PBEsol predicts that the Y-Ir-Au compound Y₄Ir₃Au [P4/mmm] (remark: doubtful) has an electronic DOS in a window of about ±0.2 eV centered on the Fermi energy of 0.445 states/eV per atom. HSE06 gives lithium bismuthate (LiBiO₃) [R3c] a calculated band gap of 1.8 eV. Experiment gives LiBiO3 (Pccn) an optical gap of 1.7 eV (diffuse reflectance). r2SCAN gives the Y-Pt-In-Ga compound Y₂Pt₁₀In₃Ga [Amm2] an electronic DOS in a window of about ±0.4 eV centered on the Fermi energy of 0.270 states/eV per atom. PET-OMat-S (machine-learned potential) predicts that Nb2WIrO8 [Imm2] has a G_H of 86.30 GPa, a Young's modulus (Voigt–Reuss–Hill average) of 228.0 GPa, a Poisson's ratio (Voigt–Reuss–Hill average) of 0.321, a longitudinal wave velocity of the polycrystalline aggregate of 6.424 km/s, a polycrystalline shear wave velocity of 3.299 km/s and a Θ_D (elastic) of 479.9 K. r2SCAN predicts that stannite Cu2CdSiTe4 [I-42m] has an enthalpy of formation of -0.2 eV per atom. r2SCAN gives Cu₆Si (copper silicide) [P4/mmm] an average volume per atom of 12 Å^3/atom. LAK gives sodium antimonate (NaSbO₃) [Cmcm] (+2% uniaxial strain along [010], other dimensions held) a calculated band gap of 1.7 eV. When unstrained NaSbO3 (ilmenite, R-3) is measured, the band gap is 3.6 eV. mBJ predicts that Au2CdSiS2Se2 [C2] has an effective mass of electrons of 0.28 m0. PET-OMat-S (machine-learned potential) predicts that the Ca-Ag-In compound Ca₃Ag₂In [P4/mmm] has an average volume per atom of 27 Å^3/atom. PET-MAD-S 1.6+D3(BJ) (machine-learned potential) gives MgCdHgS₃ (magnesium cadmium mercury sulfide) [C222₁] an average volume per atom of 24 Å^3/atom. rev-vdW-DF2 predicts that TiSeHBr [R3m] has a calculated lowest direct bandgap of 1.393 eV. mBEEF gives CClN [Pmmn] (at 1.5 GPa) (remark: doubtful) a hole effective mass m_h* harmonically averaged over directions of 3.643 m0. MACE-MPA-0 (machine-learned potential) predicts that Ir₃GaB (iridium gallium boride) [R-3m] has a single-crystal elastic constant C44 of 54.18 GPa, a Poisson's ratio (Voigt–Reuss–Hill average) of 0.327, a longitudinal wave velocity of the polycrystalline aggregate of 4.525 km/s, a polycrystalline shear wave velocity of 2.295 km/s and a Θ_D (elastic) of 318.9 K. HSE06 predicts that the La-Co-Zn-Cd compound La₂Co₂ZnCd [P-3m1] (on the lattice of La2Pd2ZnCd) has a calculated band gap of 0.0 eV. HSE06 predicts that the Ti-Ru-Ni-Al compound TiRu₄NiAl₂ [R-3m] (remark: doubtful: it includes the strain energy of another functional's geometry) has an enthalpy of formation of -0.7 eV per atom. PET-OMat-S (machine-learned potential) predicts that the Ti-W-Co compound Ti₅WCo₄ [P4/mmm] has an average volume per atom of 14 Å^3/atom. PBEsol gives B₆P₅As [Cm] (+1.12% shear strain between [001] and [010]) an effective mass of electrons of 0.31 m0. HSE06+D3 predicts that C₂H₁₀BN [P2₁/c] (remark: doubtful) has a hole effective mass m_h* harmonically averaged over directions of 2.763 m0. TM predicts that Eu₂SiN₂O₂ [P-3m1] has an electronic DOS in a window of about ±0.2 eV centered on the Fermi energy of 1.059 states/eV per atom, a spin polarization P close to the Fermi level of 99.97 % and a maximum local spin moment of 5.917 μB. r2SCAN predicts that SrZnBiF (strontium zinc bismuth fluoride) [P4/nmm] (+1% biaxial strain in the (001) plane) has a ΔE vs. the undeformed cell of 1.210 meV/atom and a mean biaxial stress (tension positive) of 0.793 GPa. HSE03 predicts that the Fe-Pt-Cu compound Fe₃Pt₄Cu [P4/mmm] has an electronic DOS in a window of about ±0.2 eV centered on the Fermi energy of 0.460 states/eV per atom, a spin polarization P close to the Fermi level of -48.46 % and a maximum local spin moment of 3.536 μB. r2SCAN predicts that RuCo₂CuNiAl₅ [Amm2] has an electronic DOS in a window of about ±0.2 eV centered on the Fermi energy of 0.366 states/eV per atom. LDA gives PtV₂Ge₄ (platinum vanadium germanide) [R-3m] a calculated band gap of 0.0 eV. PBEsol predicts that GST124 (GeSb₂Te₄) [R-3m] has an electronic DOS in a window of about ±0.2 eV centered on the Fermi energy of 0.329 states/eV per atom.